Calculations on a top Zn atom (originally bonded to 4 F and 1 O) carrying 1 N2H4 on fluorinated w-ZnO(10-10) (11.9 F/nm²) (cell area 1.34 nm²) with r²SCAN+rVV10 (remark: the surface is metastable, as it has a lower form) yield a Bader charge of the Zn atom of 1.44 e, a total Bader charge of the ligands of 0.18 e, an outward displacement of the Zn atom of 0.19 Å, a length of the Zn atom's shortest bond to the surface of 1.97 Å and a number of the Zn atom's remaining bonds to the surface of 4.